First-principles data

According to RPBE//rev-vdW-DF2, the dissociation of adsorbed RuOF4 into adsorbed RuF4 and O on CH3-precovered Ru(0001) (5.9 CH3 per nm²) (simulation cell of 1.02 nm² in the surface plane) (remark: any barrier to entering the layer is left out) has a transition-state level on the energy profile, with the gas-phase reactant as zero of -2.15 eV.
At the rev-vdW-DF2 level, NiCp2 adsorbed on Ni/Si-terminated NiSi(111) precovered with 2.6 N(CH3)2 per nm² (1.54 nm² cell) shows a shortest C–Si bond length between adsorbate and surface of 1.97 Å, a r_max(Ni–C), adsorbate-internal bonds of 2.16 Å and a longest intra-adsorbate C-C bond length of 1.55 Å.